DFT results

[r²SCAN with HSE06 band edges] Ba2InO3F (P4/nmm), Mg at the In position, optimal growth conditions for forming the defect (remark: further charges may be stable): formation energy with the Fermi level at midgap = -0.30 eV
[r²SCAN with HSE06 band edges] Ca2GeO4 (Pnma), Al on Ge's site, in the growth that favours it most: formation energy with the Fermi level at midgap = 0.47 eV
[r²SCAN with HSE06 band edges] CdGaON (Pca2_1), O antisite on the N site, chemical potentials set by the host's decomposition products (remark: further charges may be stable; Its formation energy is below zero at every Fermi level, so either the crystal takes up this defect in bulk, or a competing phase that would limit it isn't listed): formation energy with the Fermi level at midgap = -1.12 eV
[r²SCAN with HSE06 band edges] AlV3O9 (C2/c), Al antisite on the vanadium site, 4e (0, 0.49, 0.25), under optimal growth conditions for forming this defect: formation energy with the Fermi level at midgap = 3.81 eV
[r²SCAN with HSE06 band edges] In6TeO12 (R-3), Gd at the In position, optimal growth conditions for forming the defect: formation energy with the Fermi level at midgap = 0.54 eV
[r²SCAN with HSE06 band edges] wolframite indium tantalate (P2/c), In interstitial, optimal growth conditions for forming the defect (remark: further charges may be stable): formation energy with the Fermi level at midgap = 1.48 eV
[r²SCAN with HSE06 band edges] HfZrO4 (Cmmm), Ta on Zr's site, in the growth that favours it most (remark: further charges may be stable): formation energy with the Fermi level at midgap = -1.42 eV
[r²SCAN with HSE06 band edges] Li7NbO6 (R3), Ti at the Nb position, optimal growth conditions for forming the defect (remark: The perfect crystal gains by a distortion that a defect or a carrier set off in another calculation, so it is probably unstable at 0 K, and these numbers are for the undistorted form): formation energy with the Fermi level at midgap = 0.03 eV
[r²SCAN with HSE06 band edges] Y2Mo4O15 (P2_1/c), Gd at the Y position, optimal growth conditions for forming the defect: formation energy with the Fermi level at midgap = 0.07 eV
[r²SCAN with HSE06 band edges] In2AlN3 (Cmc2_1), In antisite on the Al site, chemical potentials set by the host's decomposition products: formation energy with the Fermi level at midgap = 0.41 eV
[r²SCAN+rVV10 with HSE06 band edges] Hg2GeO4 (Fddd), Ge antisite on the Hg site, chemical potentials set by the host's decomposition products (remark: further charges may be stable): formation energy with the Fermi level at midgap = 0.99 eV
[r²SCAN with HSE06 band edges] K6Si2O7 (P2_1/c), As at the Si position, optimal growth conditions for forming the defect: formation energy with the Fermi level at midgap = 0.86 eV
[r²SCAN with HSE06 band edges] B-type scandium(III) oxide (C2/m), Al at the Sc position, 4i site at (0.47, 0, 0.18), under the growth conditions most favorable for the defect: formation energy with the Fermi level at midgap = 0.88 eV
[r²SCAN with HSE06 band edges] Sr3Ga3SbSi2O14 (P321), Mg on Ga's site, in the growth that favours it most (remark: further charges may be stable): formation energy with the Fermi level at midgap = 0.59 eV
[r²SCAN with HSE06 band edges] BaZrO3 (I4/mcm), Nb on Zr's site, in the growth that favours it most (remark: further charges may be stable): formation energy with the Fermi level at midgap = -1.40 eV
[r²SCAN+rVV10 with HSE06 band edges] vanadia (V2O5) (C2/m), Nb at the vanadium position, chemical potentials set by the host's decomposition products: formation energy with the Fermi level at midgap = 0.72 eV